Computed values

Ca1 In1 N1 Y2 [P4/mmm, #123]
functional: r2SCAN
interband ε2 (3 eV): 13
interband ε2 (5 eV): 6.8

Ba2N2Se [C2/c]
functional: r2SCAN+rVV10
gap slope with pressure: 9.1 meV/GPa
calculated gap slope with log volume: -0.40 eV
calculated least direct gap slope with log volume: -0.23 eV
log moment slope with log volume: 0.28
hydrostatic bulk modulus: 44.4 GPa

C₁₀H₇F₃O₃ [P1̄, #2]
functional: r2SCAN+rVV10
elastic constant (C44): 7.1 GPa
elastic constant (C55): 5.4 GPa
elastic constant (C66): 5.2 GPa
elastic constant (C14): -0.1 GPa
elastic constant (C15): 2.0 GPa
elastic constant (C16): -0.1 GPa

Au2 Cu1 Y3 [P3̄m1, #164]
functional: r2SCAN
states at the Fermi level: 0.50 per eV per atom

BaPd3P2 [C2/m]
functional: r2SCAN
nearest neighbours (P–P): 2.25 Å
nearest neighbours (Pd–P): 2.38 Å
nearest neighbours (Ba–Pd): 3.26 Å

Cu6Au5In [Cmmm]
functional: r2SCAN
mean Bader basin volume (Cu): 11.5 Å³
mean Bader basin volume (Au): 18.6 Å³
mean Bader basin volume (In): 15.7 Å³

H7 Sr3 Tc1 [P6₃/mmc, #194]
functional: r2SCAN shifted to the HSE06 gap
calculated onset above band gap: 0.42 eV
onset of direct absorption at 10 per μm: 3.82 eV
direct absorption at 589 nm: 0.00 per μm
efficiency of an ideal solar cell 0.5 μm thick by direct absorption: 12.8 %

As4 La5 Te1 [C2/m, #12]
functional: r2SCAN+rVV10
elastic constant (C46): -16.6 GPa

Ge2 Mg4 Sr1 [P4₂/mnm, #136]
functional: r2SCAN
remark: metallic, and in good metals electrons carry most of the heat
bulk over shear modulus: 1.44
longitudinal sound speed: 5.25 km/s
transverse sound speed: 3.15 km/s
mean sound speed: 3.48 km/s
Debye temperature: 365 K
minimum lattice thermal conductivity: 0.80 W/(m K)

Al11 Ti4 Zn1 [P4mm, #99]
functional: r2SCAN
reflectance (450 nm): 51 %
reflectance (550 nm): 57 %
reflectance (633 nm): 57 %
reflectance (650 nm): 57 %

C₈H₁₂CuN₆O₄ [P1̄, #2]
functional: HSE06
calculated least direct gap: 3.68 eV

Ba2 Ga1 Mg6 Pd1 [R3̄m, #166]
functional: r2SCAN
field gradient Vzz (Ba): -6.46 ×10²¹ V/m²
field gradient's asymmetry (Ba): 0.00
quadrupole coupling size (Ba): 36.8 MHz
highest NQR line (Ba): 18.4 MHz
field gradient Vzz (Mg): -2.25 ×10²¹ V/m²
field gradient's asymmetry (Mg): 0.04

B1 Rh4 Y1 [P6/mmm, #191]
functional: r2SCAN
interband ε2 (3 eV): 15
interband ε2 (5 eV): 6.3

potassium hydrogen phosphoramidate [P2₁/c, #14]
functional: r2SCAN shifted to the HSE06 gap
refractive index at 589 nm (along b): 1.50
refractive index at 589 nm (nearly perpendicular to the ab plane): 1.54
refractive index at 589 nm (at 4° from a): 1.54

calcium sulphite [P2₁/m, #11]
functional: r2SCAN
nearest neighbours (S–O): 1.53 Å
nearest neighbours (Ca–O): 2.46 Å

Na1 Pb1 Pd1 [Fmmm, #69]
functional: r2SCAN
volume: 22 Å³ per atom